Calculations on Hf(OtBu)4 adsorbed on Ru(0001), with a full layer of H in fcc hollows (undissociated, 0.63 molecules/nm²) with r2SCAN+rVV10 (remark: not checked against measurements) yield an adsorption energy, defined as E(adsorbate/surface) − E(surface) − E(free adsorbate) of -1.05 eV.
With HSE, we obtain for Bi_S in free-standing monolayer 1T-HfS$_2$ (remark: such values missed their lab check) a (0/−) defect level above the top of the valence band of 1.72 eV, a (0/−) defect level below the bottom of the conduction band of 0.46 eV and a defect level ε(0/-1) with respect to the vacuum level of -5.34 eV.
Calculations on the aqueous cleavage of the Sb-O bond of Sb(OH)2-OSb(OH)2 (a cluster model of the native oxide of a III-V compound of Sb) by HF with H3O⁺ (3 additional explicit water molecules, 1 M preassociated etchant, associative pathway) with r2SCAN-D4/SMD//B3LYP-D4 (remark: this method missed its lab check) yield a free energy of the pre-reaction complex with respect to the isolated reactants at 25 °C of 2.3 kJ mol⁻¹, a free energy of intermediate 1 (adduct) at 25 °C with respect to the separated reactants of -21.5 kJ mol⁻¹, a G$_{rel}$ of intermediate 2 (adduct, 25 °C, reference: reactants at infinite separation) of -11.5 kJ mol⁻¹ and a ΔG$_{PC}$ relative to isolated reactants (T = 25 °C) of -20.0 kJ mol⁻¹.
Calculations on gaseous SnBr4 (name: tin tetrabromide) with PBE0-D3(BJ)//ωB97X-D3(BJ) (remark: not checked against measurements) yield a VIE of 10.46 eV, an adiabatic IP of 10.09 eV, a vertical electron affinity of 1.70 eV, an adiabatic electron affinity (EA_a) of 2.65 eV and a vertical electron detachment energy of the anion of 3.47 eV.
With r²SCAN, we obtain for B$_{\mathrm{Mg}}$–v$_{\mathrm{O}}$ in MgO in Fm$\bar{3}$m (charge +3, Cs symmetry, local vibrational mode: the highest of 4, mainly a stretch of O-B) (remark: its lab check passed, but had no case like this) a harm. freq. of 1175 cm-1, an ω$_{harm}$ (defect B: ¹¹B → ¹⁰B) of 1218 cm-1 and a harmonic LVM frequency with one ¹⁶O located 1.40 Å from the defect B replaced by ¹⁸O of 1166 cm-1.
With ωB97M-V//r2SCAN+rVV10, we obtain for the etch step (*Si)GeF3 + HF(g) + H2O(g) → *SiH + GeF4(g) + H2O(g) (HF breaking the last Ge-Si back bond, with H2O as the proton's relay; once the site has reacted with 2 HF) on Si$_{0.5}$Ge$_{0.5}$(100)(2×1) with one H per dimer atom (initial first coordination shell of one Ge: F at 1.72, 1.74, 1.74 Å and Si at 2.39 Å, in-plane cell area 1.22 nm²) (remark: not checked against measurements; one random arrangement of the alloy) an initial-state coadsorption energy E$_{coads}$ for both molecules (negative values indicate binding) of -0.80 eV, a reaction energy at infinite separation of both reactants and products of 0.28 eV, a ΔE$_{rxn}$ (separated reactants → adsorbed products, before desorption) of 0.33 eV and a combined desorption energy of the two gas-phase products of -0.05 eV.
Calculations on the reaction O-H* + GaCl3 → O-GaCl2* + HCl on a-SiO$_2$ slab with 4.1 surface OH per nm² (supercell area of 1.45 nm²) with HSE06-D3(BJ)//r2SCAN+rVV10 (remark: not checked against measurements; one patch of a glass that a learned potential made; the reference surface relaxed to a lower form; the slab has a lower form) yield a ΔE$_{rxn}$ (separated reactants → adsorbed products) of -0.50 eV, a reaction energy including product desorption, relative to the separated reactants of -0.16 eV and a gaseous product desorption energy of 0.34 eV.
Calculations on w-AlN with 12.5% Si and 4.17% compensating vacancies on the cation sublattice (no applied stress, one SQS realization with cell contents Al$_{40}$Si$_6$N$_{48}$, uniformly poled (one domain)) with GGA-PBEsol (remark: the same calculation in r2SCAN+rVV10 missed its lab check) yield a piezoelectric coefficient d$_{33}$ of 6.3 pm/V, a piezoelectric coefficient d$_{31}$ of -2.5 pm/V, a piezoelectric coefficient d$_{15}$ of -3.2 pm/V and a clamped-film piezoelectric coefficient d33,f along c of 4.81 pm/V.
With PBE0-D3(BJ)//ωB97X-D3(BJ), we obtain for the gas-phase dissociation disilazane → NSi2H6 + H (remark: not checked against measurements) a bond dissociation energy at 0 K of 4.51 eV.
Calculations on polar orthorhombic ZrO$_2$ with Te substituting for 3.12% of the cations (no applied stress, random alloy modelled by one Zr$_{31}$TeO$_{64}$ SQS, single-domain, axis convention: 1 the longest axis, 3 parallel to P on the fluorite-referenced branch) with r²SCAN (remark: not checked against measurements) yield a piezoelectric coefficient e$_{33}$ of -1.26 C/m2, a piezoelectric coefficient e$_{31}$ of -1.88 C/m2, a piezoelectric coefficient e$_{32}$ of -1.70 C/m2, a piezoelectric coefficient e$_{15}$ of -0.30 C/m2 and a piezoelectric coefficient e$_{24}$ of 0.73 C/m2.
Calculations on an adatom of C on free-standing monolayer 2H-WS2 with r2SCAN+rVV10 (remark: the same atoms are lower as another defect; not checked against measurements) yield a binding energy of the free neutral atom to the sheet (positive if bound) of 1.76 eV.
With r²SCAN, we obtain for a Si dangling bond (backed by two Si and one O) with P in place of the Si near the interface of HfO2 on Si(001) (0.6 Å into the Si from interface 2, the lower (001) face of Si against HfO2) (remark: one site in one model; shallow levels aren't counted) a stable charge state throughout the Si band gap of 0.00 e.